According to r2SCAN+rVV10, a C atom (bonded to 3 H and O) of intact adsorbed SiMe3(OMe) on bare Cu(111) (coverage 1.14 per nm²) has a C-H bond length (min) of 1.09 Å, a largest bonded C–H distance of 1.10 Å, a d_C-O of 1.43 Å and a Δz above the uppermost heavy atom of the adsorbate-free surface of 2.9 Å.

At the PBEsol on r2SCAN geometries level, interstitial zinc in cubic ZrN (Fm-3m) (remark: not checked against measurements; it pushes an atom of N off its site) shows an E<sub>sol</sub>(Zn) vs. bulk Zn of 8.12 eV.

At the r²SCAN level, an O atom (bonded to 1 In and 3 Zn; 2.79 Å from the defect) at an O vacancy holding two H (charge +2; as one H on metal and a hydroxyl; the missing O was bonded to 1 In, 1 Ga and 1 Zn; nearest metals Ga at 1.8 Å, Zn at 2.1 Å, In at 2.1 Å, Ga at 3.0 Å and Zn at 3.6 Å) in amorphous phase of In-Ga-Zn-O with 2:1:1 cation stoichiometry (remark: not checked against measurements; a learned potential made the glass; includes a lasting rearrangement of the glass; without the cell's charged background, about 0.2 eV higher per unit of positive charge; with the core hole its sign may differ) shows an initial-state ΔBE(O 1s) vs. the O mean in the defect-free film of 0.10 eV and an O 1s BE shift (initial state only, same atom, defective minus pristine) of 0.07 eV.

According to rev-vdW-DF2//r2SCAN+rVV10, the reaction MoOCl4 → MoOCl3* + Cl* at a full inhibitor layer of pyridine (bound by pyridine → C5H4N* + ½ H2; 4.6 per nm²) on bare Mo(110) (1.54 nm² cell) (remark: not checked against measurements) has an energy of the adsorbed products relative to the separated reactants of -2.08 eV.